- SSb2Se2 (#160): r²SCAN + SOC (remark: The undoped crystal's own electrons and holes change the coefficient by 10 μV/K or more up to 10¹⁸ per cm³ at 600 K and up to 10¹⁹ at 900 K, and the second set's often at heavier doping and lower temperature too. Those values hang on the gap, and on giving electrons and holes the same relaxation time. r2SCAN usually makes a gap too narrow. HSE06 gives these bands a gap of 0.55 eV) undoped electrical conductivity over relaxation time at 300 K 0.00050 ×10¹⁸ per Ω m s, undoped electrical conductivity over relaxation time at 600 K 0.093 ×10¹⁸ per Ω m s, undoped electrical conductivity over relaxation time at 900 K 0.72 ×10¹⁸ per Ω m s
- orthorhombic BaO3Pb: r²SCAN + SOC (remark: The undoped crystal's own electrons and holes change the coefficient by 10 μV/K or more up to 10¹⁸ per cm³ at 300 K, up to 10²⁰ at 600 K and up to 10²⁰ at 900 K, and the second set's often at heavier doping and lower temperature too. Those values, of which some even have their sign reversed, hang on the gap, and on giving electrons and holes the same relaxation time. r2SCAN usually makes a gap too narrow. HSE06 gives these bands a gap of 0.49 eV) σcc/τ at zero doping and T = 300 K 0.016 ×10¹⁸ per Ω m s, σcc/τ at zero doping and T = 600 K 0.58 ×10¹⁸ per Ω m s, σcc/τ at zero doping and T = 900 K 2.5 ×10¹⁸ per Ω m s